Computed values

| compound | space group | case | theory | remark | formation energy per atom [eV atom⁻¹] | lab value |
|---|---|---|---|---|---|---|
| TiNbRu2 | P4/mmm | - | MACE-MPA-0 (machine-learned potential) | - | -0.49 | - |
| Mg2ZnSi3N6 | Cm | - | MACE-MPA-0 (machine-learned potential) | - | -0.78 | - |
| Cu6SbAsSe8 | Amm2 | - | DFT-PBEsol | - | -0.14 | - |
| Pb4Sn2S4TeSe | Amm2 | - | DFT (LDA) | doubtful: it includes the strain energy of another functional's geometry | -0.45 | - |
| Ga2AlInAs2Sb2 | Pm | - | DFT-PBEsol | - | -0.19 | - |
| TaPtSe4 | C2/c | - | DFT-r2SCAN | doubtful: it includes the strain energy of another functional's geometry | -0.58 | - |
| HfZrNbTe6 | Cm | - | PET-MAD-S 1.6 (machine-learned potential) | doubtful: it includes the strain energy of another functional's geometry | -0.81 | - |
| Zr3GeSi2N8 | Pm | - | MACE-MPA-0 (machine-learned potential) | - | -0.95 | - |
| CoSO | P3m1 | two-dimensional (2D) nanosheet, 1 monolayer | PBE+D3(BJ) | - | -0.43 | - |
| BiSb3Se2Te4 | Cm | - | PBE+D3(BJ) | - | -0.22 | - |
| TiSn2S4Se2 | Cm | two-dimensional (2D) nanosheet, 1 monolayer | PBE+D3(BJ) | - | -0.63 | - |
| YNb5VSn6 | Cmm2 | - | DFT-PBE | - | -0.29 | - |
| copper silver sulfide | Cmcm | - | DFT-PBEsol | - | -0.11 | - |
| Sn5ZnO6 | Pm | two-dimensional (2D) nanosheet, 1 monolayer | PBE+D3(BJ) | - | -1.19 | - |
| MnP-type ZrTe | Pnma | - | rVV10 | - | -0.78 | - |
| ZnCu2O3 | Pmmn | - | DFT-r2SCAN | doubtful: it includes the strain energy of another functional's geometry | -0.96 | - |
| Pb2SnS2Se | P3m1 | - | MACE-MPA-0 (machine-learned potential) | - | -0.50 | - |
| AlBN2 | P3m1 | - | DFT-PBE | - | -0.91 | - |
| Zr3CP | R3c | - | PET-OMAD-S (machine-learned potential) | - | -0.90 | - |
| GeCr2SiTe6 | R3 | - | PBE+D3(BJ) | - | -0.18 | - |
| In3GaSe3S | Pm | - | SevenNet-l3i5+D3(BJ) (machine-learned potential) | - | -0.52 | - |
| rutile GeO2 | P42/mnm | - | PBE+D3 | doubtful: it includes the strain energy of another functional's geometry | -1.70 | formation enthalpy -580.2 kJ/mol, or -2.0045 eV/atom (crII, 298.15 K) |
| WMoTe3Se | - | sheet | PET-OMAD-S (machine-learned potential) | - | -0.25 | - |
| Li2BiAsO6 | R3 | - | MACE-MPA-0 (machine-learned potential) | - | -1.52 | - |